Simulation summary

Compound; Symmetry; System; Theory; Ionization energy [eV]
Ge₂Bi₂Se₅; P3̄m1, #164; 2D form, 1-layer; r2SCAN+rVV10; 5.62
ordered HgSe₀.₆Te₀.₄; Imm2, #44; (010) surface, slab thickness = 11.1 Å; r²SCAN; 5.24
ordered InAs₀.₄Sb₀.₆; Imm2, #44; (010) surface, slab thickness = 11.2 Å; HISS; 5.26
GaSe₂; P1̄, #2; 2D form, 4-layer slab; r2SCAN+D3(BJ); 4.91